Calculated properties

A surface Ru atom (bonded to H and 9 Ru, and to Si of the adsorbate; 0.1 Å above the adsorbate-free surface's top heavy atom) beside intact adsorbed SiH2 on pristine Ru(0001) (surface concentration Γ = 0.99 nm⁻²) was studied in r2SCAN on r2SCAN+rVV10 geometries (remark: partly dissociated, with a bond stretched by over 18%; at best metastable, as a reacted form is lower), where its ground-state Bader charge of Ru equals -0.10 e and its Bader charge of Ru with the core hole (hole charge included) equals -0.38 e.